* GaSnSe3 [Cmc21]: r2SCAN+rVV10 nearest neighbours (Ga–Se) 2.38 Å, nearest neighbours (Sn–Se) 2.76 Å
* monoclinic HfO2, Lu–Cu complex (Lu(Hf)–Cu(i)): PBE0 transition level above valence band (+2/+1) 1.22 eV, transition level above valence band (+1/0) 3.06 eV, transition level above valence band (0/-2) 5.42 eV